crystal & symmetry & case & method & work function Φ [eV] \\
\hline
cubic CuBe(210) surface & P2$_1$3 & - & DFT (r2SCAN) & 5.01 \\
orthorhombic ScMo$_2$C$_2$H(010) surface & Immm & - & DFT (PBEsol) & 2.07 \\
hexagonal Ho$_3$Fe$_6$Cu$_2$Sn$_4$(10$\bar{1}$0) surface & P6$_3$mc & - & DFT (PBEsol) & 3.17 \\
cubic Ta$_6$AlSn(211) surface & Pm$\bar{3}$ & - & DFT (PBEsol) & 4.07 \\
orthorhombic ScNiZn(011) surface & Cmcm & spin polarisation off & DFT (r2SCAN) & 3.61 \\
Pt3Si2 & P21/m & (100) surface & DFT (r2SCAN) & 5.22 \\
A15 W$_3$Si(211) surface & - & - & DFT (r2SCAN) & 4.37 \\
ZnGaAl2 & P4/mmm & (102) surface & r²SCAN+rVV10 & 4.41 \\